Calculated properties

Task: estimate the r2SCAN+rVV10 result for a surface O atom (bonded to 2 Zr, and to Zr of the adsorbate; 0.7 Å below the adsorbate-free surface's top heavy atom; one of 2 alike) beside the adsorbed product of the step O-H* + Zr(NMe2)4 → O-Zr(NMe2)3* + HNMe2 on hydroxylated monoclinic ZrO2(001), with 7.5 bridging OH per nm² (coverage 0.93 per nm²) (remark: the product may have lower forms).
Answer: minimum O–Zr bond length 2.05 Å, distance from O to its farthest bonded Zr neighbor 2.17 Å and oxygen–zirconium bond distance to the adsorbate 2.16 Å